Cd4Te2SSe [Cm] | DFT-r2SCAN | conduction-band effective mass 0.10 m_0
Mg2YSbO6 [R3] | DFT-HSE06 | conduction-band effective mass 0.43 m_0
YSc2In3N6 [Cm, no. 8] | DFT (LDA) | conduction-band effective mass 0.15 m_0
TlI-type SnS, (010)-plane biaxial strain: -1% | DFT-r2SCAN (remark: doubtful: the gap is so narrow that the bands may be inverted) | conduction-band effective mass 0.25 m_0; vs measured: unstrained SnS (orthorhombic, Pnma): electron mass 0.45 m_e (density-of-states)
MgCd2Te3 [Cc, no. 9], under uniaxial strain of -0.5% in the [010] direction | DFT-HSE06 | conduction-band effective mass 0.14 m_0
WAlO4 [C2/m, no. 12], (100)-plane biaxial strain: +2% | DFT-r2SCAN (remark: doubtful) | conduction-band effective mass 2.55 m_0
SrPb2Te3 [P-3m1, no. 164] | mTASK | conduction-band effective mass 0.26 m_0
C4H12CuN2O4 [P21/c, no. 14], under 0.5 GPa | PBEsol+D3(BJ) | conduction-band effective mass 4.40 m_0
Pb2HfZrO6 [Fm-3m, no. 225] | MS1 | conduction-band effective mass 0.27 m_0
Au2ZnSiS3Te [Cm, no. 8] | DFT-PBEsol | conduction-band effective mass 0.37 m_0
BiMoN3 [Ama2, no. 40], under uniaxial strain of -2% in the [100] direction | DFT-r2SCAN | conduction-band effective mass 0.47 m_0
K2TeI2Br2 [Amm2, no. 38] | DFT-PBEsol | conduction-band effective mass 0.43 m_0
C10H14O4Pt [P-1, no. 2] | r2SCAN+D3(BJ) (remark: doubtful) | conduction-band effective mass 2.67 m_0
Sc6YGaN8 [C2, no. 5] | DFT (LDA) (remark: doubtful: the gap is so narrow that the bands may be inverted) | conduction-band effective mass 0.22 m_0
Ga7P6Sb [R3m] | DFT-r2SCAN (remark: doubtful: the gap is so narrow that the bands may be inverted) | conduction-band effective mass 0.20 m_0
Li2CrBr4 [C2/m, no. 12], ε_biax = +1.6% in the (010) plane, all other strains zero | DFT-r2SCAN | conduction-band effective mass 1.73 m_0
SnO [Pmn21, no. 31], +4.5% shear, axes [100] and [001] | HSE06+D3(BJ) | conduction-band effective mass 0.34 m_0
Cs2PuO2Br4 [C2/m, no. 12] | DFT-r2SCAN (remark: doubtful) | conduction-band effective mass 6.60 m_0
K2SI3Br3 [Fmm2, no. 42] | WC | conduction-band effective mass 0.25 m_0
C16H4F6P2Se2 [P-1, no. 2], under 3 GPa | optB88-vdW | conduction-band effective mass 3.54 m_0
Pb2Zn2S3Te [Amm2, no. 38] | GLLB-SC | conduction-band effective mass 0.41 m_0
CsScS2 [P63/mmc, no. 194] | DFT-PBEsol | conduction-band effective mass 0.52 m_0
ZrGeO4 [P4/nbm, no. 125], (001)-plane biaxial strain: -1% | DFT-PBEsol | conduction-band effective mass 0.96 m_0
Cs6RbKHg4P4 [Cm] | DFT-r2SCAN | conduction-band effective mass 0.99 m_0